{"formula": "amorphous InGaZnO4", "case": "Ga atom (bonded to 5 O; to 4 O without the defect; 3.21 Å from the defect) at an O vacancy holding one H (charge -1; as H on metal; the missing O was bonded to 1 In, 1 Ga and 1 Zn; nearest metals In at 1.5 Å, Ga at 1.6 Å, Ga at 2.6 Å, Ga at 3.5 Å and Ga at 3.6 Å)", "xc": "HSE06 on r2SCAN geometries", "remark": "such values missed their lab check; a learned potential made the glass; the structure isn't a minimum in HSE06; metals trap two of the electrons, and in HSE06 such forms are almost never as stable as charge +1", "quadrupole coupling C_Q of ⁷¹Ga [MHz]": 13.1}